R3m InGaZnO$_{4}$ with Zr substituted for 4% of the Zn atoms (4.9×10²⁰ cm⁻³), periodically doped crystal, Ga and Zn segregated by layer, neutral dopants, cell held at the pristine r2SCAN size and shape, no spin-orbit interaction
functional: LAK on r2SCAN geometries
remark: not checked against measurements
E$_{F}$ − E$_{CBM}$: 1.087 eV

I-doped In$_{2}$O$_{3}$ (Ia-3, 4.17% of O sites substituted, 1.9×10²¹ cm⁻³), periodic dopants in the neutral charge state, lattice vectors of the r2SCAN-relaxed undoped host, spin-orbit effects omitted
functional: LAK on r2SCAN geometries
remark: not checked against measurements
Fermi level position above the CBM (pristine host, same electron density, compensating jellium): 1.660 eV

heavily bismuth-doped ZnO (P63mc, 6.25% of the zinc replaced, 2.6×10²¹ dopant atoms/cm³), periodic dopants in the neutral charge state, lattice vectors of the r2SCAN-relaxed undoped host, spin-orbit effects omitted
functional: r²SCAN
remark: not checked against measurements
Fermi level position above the CBM (pristine host, same electron density, compensating jellium): 1.785 eV

crystalline Si$_{3}$Ge (P-4m2) with 3.8×10²⁰ cm⁻³ of As impurities at 1.04% Si-site occupancy, ordered-alloy crystal, periodically repeated neutral dopant, C2v site next to 2 Si and 2 Ge, fixed undoped r2SCAN cell, no spin–orbit coupling
functional: r²SCAN
remark: not checked against measurements; another form is close in energy, and other methods may prefer it; the sampled k-points may miss some valleys
Fermi level position above the CBM (pristine host, same electron density, compensating jellium): 0.298 eV

InSb (space group F-43m) doped with 2.3×10²⁰ cm⁻³ Si occupying 1.56% of the In sublattice, non-SOC calculation, ordered array of charge-neutral dopants, undoped r2SCAN+rVV10 cell parameters
functional: r²SCAN
remark: not checked against measurements; the band is ill-defined at some k-points; the sampled k-points may miss some valleys
E$_{F}$ − E$_{CBM}$: 0.879 eV

antimony-doped rutile GeO$_{2}$ (P42/mnm), 6.25% Ge-site substitution, 2.2×10²¹ cm⁻³, periodic dopants in the neutral charge state, lattice vectors of the r2SCAN-relaxed undoped host, spin-orbit effects omitted
functional: r²SCAN
remark: not checked against measurements
Fermi level position above the CBM (pristine host, same electron density, compensating jellium): 1.572 eV

heavily phosphorus-doped ZnO (P63mc, 6.25% of the zinc replaced, 2.6×10²¹ dopant atoms/cm³), q = 0 dopants in a periodic supercell, undoped-host r2SCAN lattice parameters, site symmetry C$_{s}$, scalar-relativistic
functional: r²SCAN
remark: not checked against measurements
height of the Fermi level above the conduction band bottom for rigid-band doping of the pure crystal to the same free-electron density: 1.769 eV
Fermi-level density of states N(E$_{F}$) for the same number of electrons in rigid host bands: 3.3e+21 per eV per cm³

2H-WSe$_{2}$ (space group P63/mmc) doped with 2.0×10²¹ cm⁻³ bromine occupying 6.25% of the selenium sites, layered bulk, neutral dopants in a periodic supercell, undoped r2SCAN+rVV10 lattice parameters, without SOC
functional: TASK on r2SCAN+rVV10 geometries
remark: not checked against measurements
height of the Fermi level above the conduction band bottom for rigid-band doping of the pure crystal to the same free-electron density: 0.233 eV
Fermi-level density of states N(E$_{F}$) for the same number of electrons in rigid host bands: 1.5e+22 per eV per cm³

In-doped wurtzite CdSe (P6₃mc) with In on 2.78% of the Cd sites (4.9×10²⁰ cm⁻³), non-SOC calculation, ordered array of charge-neutral dopants, undoped r2SCAN+rVV10 cell parameters
functional: LAK on r2SCAN geometries
remark: not checked against measurements
Fermi level position above the CBM (pristine host, same electron density, compensating jellium): 1.017 eV

heavily germanium-doped ZnO (P63mc, 2.78% of the zinc replaced, 1.2×10²¹ dopant atoms/cm³), neutral dopants in a periodic supercell, lattice constants fixed at the undoped r2SCAN values, 3m site symmetry, without SOC
functional: r²SCAN
remark: not checked against measurements; another form is close in energy, and other methods may prefer it
height of the Fermi level above the conduction band bottom for rigid-band doping of the pure crystal to the same free-electron density: 1.677 eV
Fermi-level density of states N(E$_{F}$) for the same number of electrons in rigid host bands: 3.1e+21 per eV per cm³

rutile GeO2 (P42/mnm) with F on 2.08% of the O sites (1.5×10²¹ cm⁻³), periodic array of neutral dopants, at the undoped r2SCAN lattice, no spin-orbit coupling
functional: r²SCAN
remark: not checked against measurements
Fermi level position above the CBM (pristine host, same electron density, compensating jellium): 1.288 eV

MgZnO$_{2}$ (Pmc2₁) with 6.25% Mo substitution for Mg (1.3×10²¹ cm⁻³), ordered alloy, periodic array of neutral dopants, at the undoped r2SCAN lattice, site symmetry 1, no spin-orbit coupling
functional: HSE06 on r2SCAN geometries
remark: not checked against measurements; another form is close in energy, and other methods may prefer it
Fermi level position above the CBM (pristine host, same electron density, compensating jellium): 1.144 eV

ZnO (P63mc) with Ge on 2.08% of the Zn sites (8.8×10²⁰ cm⁻³), periodic array of neutral dopants, at the undoped r2SCAN lattice, site symmetry 3m, no spin-orbit coupling
functional: r²SCAN
remark: not checked against measurements
height of the Fermi level above the conduction band bottom for rigid-band doping of the pure crystal to the same free-electron density: 1.471 eV
Fermi-level density of states N(E$_{F}$) for the same number of electrons in rigid host bands: 2.6e+21 per eV per cm³

ZnO:Sc (P6_3mc, N_Sc = 5.9×10²⁰ cm⁻³, substitutional on 1.39% of the Zn sublattice), periodic dopants in the neutral charge state, lattice vectors of the r2SCAN-relaxed undoped host, spin-orbit effects omitted
functional: r²SCAN
remark: not checked against measurements
height of the Fermi level above the conduction band bottom for rigid-band doping of the pure crystal to the same free-electron density: 0.869 eV
Fermi-level density of states N(E$_{F}$) for the same number of electrons in rigid host bands: 1.4e+21 per eV per cm³

HfS$_{2}$ in space group P-3m1 doped to 6.2×10²⁰ cm⁻³ with Cl on the S sublattice (2.08% of sites), layered bulk, neutral dopants in a periodic supercell, undoped r2SCAN+rVV10 lattice parameters, without SOC
functional: LAK on r2SCAN+rVV10 geometries
remark: not checked against measurements
Fermi level position above the CBM (pristine host, same electron density, compensating jellium): 0.108 eV

Zn$_{2}$SnO$_{4}$ (P$_{4122}$) doped with W on 3.12% of the Zn sites (7.7×10²⁰ cm⁻³), dopants: neutral and periodic, site neighbors: 6 O, lattice: undoped r2SCAN, site symmetry: 2, SOC: off
functional: r²SCAN
remark: not checked against measurements
E$_{F}$ − E$_{CBM}$: 0.978 eV